Simulation summary

thermal Rh ALD (precursor: Rh(C2H4)2(acac), reactant: H2O, substrate: Rh(211)), doses: 10 Pa for 2 s then 100 Pa for 10 s, with 5 s purges, acac: acetylacetonate by a mean-field microkinetic model on RPBE//rev-vdW-DF2 (worse than guessing on published processes) (remark: this model missed its lab check; every site acts as a step edge in the model; the model has no sink for the precursor's carbon, so any that stays limits growth; saturation is unsure, as dense layers rebuild the surface; no growth of Rh; that may be false, as this functional puts deposition too far uphill) → net areal density of Rh atoms added per cycle at 200 °C 0.017 atoms/nm², net areal density of Rh atoms added per cycle at 300 °C 0.058 atoms/nm², net areal density of Rh atoms added per cycle at 400 °C 0.067 atoms/nm²